compound & symmetry & functional & calculated onset energy in excess of the band gap E$_g$ [eV] & photon energy at which the direct absorption coefficient reaches 10 μm⁻¹ [eV] & linear absorption coefficient (direct transitions, 589 nm) [per μm] & ideal solar conversion efficiency of a 0.5 micron thick PV cell without phonon-assisted absorption [%] \\
\hline
monoclinic As$_2$S$_3$ & C2/m, monoclinic & r²SCAN+rVV10 shifted to the HSE06 gap & 0.20 & 2.06 & 11 & 25.8 \\